HSE06 hybrid DFT predicts that Ge3Pb3C2 [Pmm2] has a computed energy band gap of 0.00 eV.

PET-OMat-S (machine-learned potential) predicts that AgPt7 [Fm-3m] has a G_VRH of 55.54 GPa, an E_Hill of 153.9 GPa, an elastic tensor component C11 of 268.6 GPa, an elastic tensor component C12 of 201.5 GPa, an elastic tensor component C44 of 77.79 GPa and a Poisson's ratio (Voigt–Reuss–Hill average) of 0.385.